DFT results

With HSE06 hybrid DFT, we obtain for cubic TiNi₂ (Fd3̄m) (+1.6% uniaxial strain along [001], other dimensions held) (remark: without LO-TO splitting) a highest Γ-point phonon frequency of 406 1/cm. With MACE-MPA-0 (machine-learned potential), we obtain for rhombohedral Na₂HfSeO₆ (R3̄) an elastic constant C44 of 47.40 GPa, a Poisson's ratio from the Hill-averaged bulk and shear moduli of 0.311, a longitudinal sound velocity vl (polycrystalline) of 6.160 km s⁻¹, a shear sound speed (polycrystalline) of 3.227 km s⁻¹ and a θD from the mean sound velocity of 478.0 K. Calculations on Ca3Zn (Pm-3m) with DFT-LDA (remark: doubtful) yield an avg. Fermi velocity vF of 2.559 10⁵ m/s. With vdW-DF-cx, we obtain for Na4Cl3Br (Pm-3m) a formation energy per atom of -2.1 eV/atom. With r²SCAN+SOC, we obtain for triclinic Al₆N₂P₂SbAs (P1) (remark: doubtful: it includes the strain energy of another functional's geometry) a formation energy per atom of -0.7 eV/atom. With HSE06+D3(BJ), we obtain for trigonal Hf₂SnS₂Se₄ (P3m1) a me* of 0.41 m₀. Calculations on SrScAgSe3 (Cmcm) with DFT (PBEsol) yield a shear sound speed (polycrystalline) of 2.099 km s⁻¹ and a θD from the mean sound velocity of 245.0 K. Calculations on tetragonal SrSnN₂ (I4̄2d) (on the lattice of CaSnN2) with HSE06 hybrid DFT yield a lowest zone-center optical phonon frequency (negative if imaginary) of 131.8 1/cm. Calculations on monoclinic LaYTa₂O₈ (P2) (+2.4% biaxial strain in the (001) plane, other dimensions held) with HSE06+BSE (remark: doubtful) yield an Eb (lowest direct exciton) of 1.020 eV and a RI at 589 nm (incl. excitons) of 2.164. Calculations on RuNbCN (Amm2) with HSE06 hybrid DFT yield a DOS within ~0.2 eV of EF of 0.395 states/eV per atom. Calculations on monoclinic SrY₂F₈ (C2/m) (-1% uniaxial strain along [001]) with HISS yield a calculated band-gap energy of 10.6 eV. Calculations on HfTeCl2 (R3m) with PBEsol+D3(BJ)+SOC yield a me* of 0.50 m₀. With r²SCANh, we obtain for hexagonal MgBr₂ (P6₃mc) (on the lattice of MgCl2) a calculated band-gap energy of 6.3 eV. In experiments on unstrained MgBr2 (P-3m1), the band gap is 8.2 eV. With HSE06 hybrid DFT, we obtain for monoclinic Cu₂ZnGeS₃Te (Cm) (+1.5% shear strain between [001] and [010]) a calculated smallest valence-to-conduction band gap at the same k-point of 1.214 eV, a strain energy Es of 0.535 meV/atom and a shearing stress of 0.551 GPa. With r2SCAN meta-GGA, we obtain for rhombohedral La₃Au₃SbP₂H₃ (R3) (remark: without LO-TO splitting) a highest Γ-point phonon frequency of 1217 1/cm. With r2SCAN meta-GGA, we obtain for cubic TaVMoRh (F4̄3m) a formation energy per atom of -0.3 eV/atom.